Calculated properties

Formula	Symmetry	Functional	Remark	Energy of mixing from TlF and InF in the P4/nmm structure [meV/atom]
orthorhombic InTlF2	Imma	vdW-DF-cx	doubtful: the cell and its end members may not have kept one structure	0.562